First-principles data

* the reaction Ti(CH3)2Cp2* → Ti(CH3)Cp2* + CH3* on N/Ti-terminated TiN(100): rev-vdW-DF2 (remark: the barrier may be too low, as DFT didn't follow the whole path) breaking Ti-C bond distance at the TS 3.49 angstrom, abs(ν_imag) at the TS, rigid slab 59 1/cm, transition-state net Bader charge of the adsorbate -0.56 e, ΔZPE‡ (forward) -0.06 eV